According to r2SCAN, Re2Si (space group P-62m) has a bulk modulus B of 305 GPa.
At the r2SCAN level, hafnium beryllium germanide (Hf₆BeGe₂) (space group P-62m) shows a bulk modulus B of 131 GPa.